Crystal & Space group & Functional & Result \\
\hline
Ga3P2N & Cc & HSE06@PBE & calculated band gap 2.0 eV \\
Cd6S2Se3Te & P3m1 & r2SCAN+D4 & volume 28 Å³ per atom \\